Computed values

formula; symmetry; method; formation energy of a compound per Zn atom by the RPA [eV]
TaZn3; No. 221; derived from the RPA on formation and cohesion (on r²SCAN's orbitals); -0.11
Fe3Zn; Cmmm; derived from the RPA on formation and cohesion (on r²SCAN's orbitals); -0.11